Calculations on arsenic in an interstitial position in ordered Mg0.25Zn0.75Se (P-43m, #215) (chemically ordered alloy) with r2SCAN yield a nearest-neighbour As–Zn distance, charge state +1 of 2.32 Å, a nearest-neighbour As–Se distance, charge state 0 of 2.30 Å and a nearest-neighbour As–Zn distance, charge state -1 of 2.34 Å.